Computed values

Q: What does HSE12 give for Ru2NbTi (P4/mmm) (applied [100]–[001] shear of +2.4%)?
A: The DOS within ~0.2 eV of E_F is 0.390 states/eV per atom, the average Fermi velocity is 6.055 10⁵ m/s, the energy relative to the unstrained structure is 2.910 meV/atom and the shear stress σ_s is 2.623 GPa.

Q: What does DFT (LDA) give for Al2ZnCu4Hf (P4/mmm)?
A: The DOS within ~0.2 eV of E_F is 0.302 states/eV per atom.

Task: estimate the DFT-HSE06 result for Sn7C (Pmm2) (uniaxially strained by +1.5% along [001], zero transverse strain).
Answer: DOS within ~0.2 eV of E_F 0.097 states/eV per atom, energy relative to the unstrained structure 1.760 meV/atom and σ (uniaxial, tension positive) 1.235 GPa

Task: estimate the DFT (LDA) result for TaCoAl (Imma).
Answer: DOS within ~0.2 eV of E_F 1.175 states/eV per atom

Task: estimate the WC result for AlNiCoNb (F-43m) (-1% axial strain in the [111] direction).
Answer: DOS within ~0.2 eV of E_F 1.038 states/eV per atom, average Fermi velocity 2.070 10⁵ m/s, spin polarization near the Fermi level -19.98 % and largest single-site spin moment (m_max) 0.445 μ_B

Q: What does MS-B86bl give for GaFe2Ti3 (P4/mmm)?
A: The DOS within ~0.2 eV of E_F is 0.493 states/eV per atom.

Q: What does MS-PBEl give for PdNiGe (P4/nmm)?
A: The DOS within ~0.2 eV of E_F is 0.163 states/eV per atom.

Task: estimate the r2SCAN+SOC result for GaCuRhMg (F-43m).
Answer: DOS within ~0.2 eV of E_F 0.421 states/eV per atom and average Fermi velocity 7.525 10⁵ m/s

Q: What does OFR2 give for PtRh2Nb3 (P4/mmm)?
A: The DOS within ~0.2 eV of E_F is 0.838 states/eV per atom.

Q: What does vdW-DF3-opt1 give for V3Ni2 (I4/mmm)?
A: The DOS within ~0.2 eV of E_F is 0.914 states/eV per atom.

Task: estimate the BLYP result for Hf5BN4 (I4/m) (at 6 GPa).
Answer: DOS within ~0.2 eV of E_F 0.263 states/eV per atom

Task: estimate the DFT (LDA) result for Re3S2SeTe3 (Cm) (at 6 GPa).
Answer: DOS within ~0.2 eV of E_F 0.437 states/eV per atom

Q: What does DFT-r2SCAN give for Pt5Rh (C2/m)?
A: The DOS within ~0.2 eV of E_F is 1.777 states/eV per atom.

Task: estimate the MGGAC result for Al2GaN2Sb (Cm).
Answer: DOS within ~0.2 eV of E_F 0.134 states/eV per atom

Q: What does LDA (VWN) give for L12 Ir3Nb?
A: The DOS within ~0.2 eV of E_F is 0.407 states/eV per atom and the average Fermi velocity is 6.042 10⁵ m/s.

Task: estimate the DFT (LDA) result for Ba3Si5 (P-62m) (in the unit cell of Sr3Si5).
Answer: DOS within ~0.2 eV of E_F 0.350 states/eV per atom

Task: estimate the DFT-HSE06 result for AlNb2C (R-3m) ((0001)-plane biaxial strain: -1.5%).
Answer: DOS within ~0.2 eV of E_F 0.480 states/eV per atom, average Fermi velocity 4.885 10⁵ m/s, energy relative to the unstrained structure 7.773 meV/atom and mean in-plane normal stress in the tension-positive convention -5.650 GPa

Q: What does DFT-r2SCAN give for Y3GeTe2 (P-3m1)?
A: The DOS within ~0.2 eV of E_F is 0.331 states/eV per atom, the free-carrier plasma energy averaged over all directions is 3.821 eV, the in-plane Drude plasma frequency is 3.857 eV, the bare c-axis plasma frequency ω_p,c is 3.748 eV, the direction-averaged ρλ is 24.03 10⁻¹⁶ Ω m² and the ρλ perpendicular to the c-axis is 23.63 10⁻¹⁶ Ω m².

Task: estimate the optB88-vdW result for Pt3RhCa2 (R-3m).
Answer: DOS within ~0.2 eV of E_F 0.420 states/eV per atom

Q: What does DFT-PBEsol give for Sr4As (Pm-3m) (remark: doubtful: the average over energy may be far from the value at the Fermi level itself, and can even change the other way)?
A: The DOS within ~0.2 eV of E_F is 1.187 states/eV per atom.

Task: estimate the TASK result for epsilon-FeSi-type nickel monosilicide (uniaxially strained by +2.4% along [111], zero transverse strain).
Answer: DOS within ~0.2 eV of E_F 0.295 states/eV per atom

Task: estimate the DFT-PBEsol result for Pt4VMnTi2 (Cmmm) (remark: doubtful).
Answer: DOS within ~0.2 eV of E_F 0.858 states/eV per atom, spin polarization near the Fermi level -16.79 %, G_Hill 114.8 GPa, Young's modulus (Voigt–Reuss–Hill average) 293.8 GPa, largest single-site spin moment (m_max) 3.129 μ_B and Voigt-Reuss-Hill Poisson ratio ν_VRH 0.280

Q: What does DFT-PBEsol give for Ga2InBAs4 (R3m)?
A: The DOS within ~0.2 eV of E_F is 0.038 states/eV per atom, the G_Hill is 39.12 GPa, the Young's modulus (Voigt–Reuss–Hill average) is 99.37 GPa, the elastic tensor component C11 is 119.1 GPa, the elastic tensor component C12 is 46.87 GPa and the elastic tensor component C13 is 38.86 GPa.

Q: What does DFT-HSE06 give for RuTa2 (I4/mmm)?
A: The DOS within ~0.2 eV of E_F is 0.583 states/eV per atom and the average Fermi velocity is 4.806 10⁵ m/s.

Task: estimate the r2SCAN+SOC result for FeNb5 (P4/mmm).
Answer: DOS within ~0.2 eV of E_F 1.014 states/eV per atom, largest single-site spin moment (m_max) 2.087 μ_B and maximum magnitude of the site-projected orbital moment 0.042 μ_B

Q: What does DFT-r2SCAN give for Bi2Hf (P4/nmm)?
A: The DOS within ~0.2 eV of E_F is 0.376 states/eV per atom.

Task: estimate the LAK result for AlFeMnMo (P4mm) ((100)-plane biaxial strain: +2.4%).
Answer: DOS within ~0.2 eV of E_F 0.333 states/eV per atom, average Fermi velocity 2.819 10⁵ m/s, energy relative to the unstrained structure 19.93 meV/atom and mean in-plane normal stress in the tension-positive convention 9.747 GPa

Q: What does DFT-PBEsol give for In2Co2LaB (P4/mmm)?
A: The DOS within ~0.2 eV of E_F is 0.591 states/eV per atom, the spin polarization near the Fermi level is 23.07 %, the G_Hill is 66.81 GPa, the Young's modulus (Voigt–Reuss–Hill average) is 168.4 GPa, the elastic tensor component C11 is 225.9 GPa and the elastic tensor component C12 is 60.72 GPa.

Task: estimate the r2SCAN+SOC result for TiTaSi4 (C2/m) (in the unit cell of ZrTiSi4).
Answer: DOS within ~0.2 eV of E_F 0.385 states/eV per atom

Task: estimate the DFT-PBEsol result for HfTaWMo (Cmm2) (on the lattice of TiTaWMo).
Answer: DOS within ~0.2 eV of E_F 0.905 states/eV per atom, average Fermi velocity 4.697 10⁵ m/s, free-carrier plasma energy averaged over all directions 7.413 eV and direction-averaged ρλ 6.208 10⁻¹⁶ Ω m²

Experimentally, LaFeO3 (Pnma) at ambient pressure has an ordered moment of 4.6 μB (for Fe).
Q: What does PBEsol+SOC give for rhombohedral lanthanum iron oxide (at 5 GPa)?
A: The DOS within ~0.2 eV of E_F is 0.623 states/eV per atom, the largest single-site spin moment (m_max) is 2.861 μ_B and the maximum magnitude of the site-projected orbital moment is 0.064 μ_B.

Q: What does AM05 give for CuNbHf (P4/nmm)?
A: The DOS within ~0.2 eV of E_F is 0.793 states/eV per atom.